Formula; Space group; Theory; Energy separation ΔE to the next valence band [eV]
RbLiTeCl6; P312, No. 149; r2SCAN+rVV10; 0.81
tungsten trioxide; Pm, No. 6; DFT-r2SCAN; 0.01
Sr2AgSb; Fm-3m, No. 225; r2SCAN+rVV10; 1.81
Er4OsBr4; C2/c; r2SCAN+rVV10; 0.01
γ-calcium sulfate; P6222, No. 180; DFT-r2SCAN; 0.13
Rb4ICl3; I4/mmm; r2SCAN+rVV10; 0.00
BaSr2Te3; Immm, No. 71; r2SCAN+rVV10; 0.00
Ca2ScVO6; P21/c, No. 14; DFT-r2SCAN; 0.00
SrYAuTe3; Pnma, No. 62; r2SCAN+rVV10; 0.04
sodium pentafluorotellurate(IV); Pnma, No. 62; DFT-r2SCAN; 0.00
strontium fluoride; P-62m, No. 189; DFT-r2SCAN; 0.00
Cs4PrAc3O8; R-3m; DFT-r2SCAN; 0.00
RbPbLaCl6; P-31c, No. 163; r2SCAN+rVV10; 0.00
FrLiZnSe2; I-4m2; r2SCAN+rVV10; 0.00
Sr6ScGa(BO3)6; R-3, No. 148; DFT-r2SCAN; 0.00
Cs2RbGaF6; Fm-3m, No. 225; DFT-r2SCAN; 0.00
Sr3(BO3)P; P63/mmc, No. 194; DFT-r2SCAN; 0.17
CH10BN3; I41/amd; r2SCAN+rVV10; 0.00
Rb2CeS2Cl2; I4/mmm, No. 139; r2SCAN+rVV10; 1.15
MgHfTeO6; P-31c, No. 163; DFT-r2SCAN; 0.00
TlTaSe3; Pnma, No. 62; r2SCAN+rVV10; 0.00
Nb2Pd3S8; Pbam; DFT-r2SCAN; 0.00
Cs2PdF4; P4/mmm; DFT-r2SCAN; 0.18
Ba3PtO4; I4/mmm, No. 139; DFT-r2SCAN; 0.21
RbLaSiTe4; P21/m, No. 11; r2SCAN+rVV10; 0.30
C18H20Cl6N2O2Pt; P-1; r2SCAN+rVV10; 0.00
Nb3SIBr6; P3m1, No. 156; r2SCAN+rVV10; 0.00
RaPdPoO6; P312; DFT-r2SCAN; 0.08
Rb2HgTe2; Ibam, No. 72; r2SCAN+rVV10; 0.01
CsLiPr2S4; Cmcm, No. 63; r2SCAN+rVV10; 0.00
Mg6SeS5; C2/m, No. 12; DFT-r2SCAN; 0.00
WTeO6; Fm-3m, No. 225; DFT-r2SCAN; 0.00